Computed values

Within PBEsol, indium phosphate (InPO4) (I-4, #82) is found to have an electron band mass of 0.62 m_e.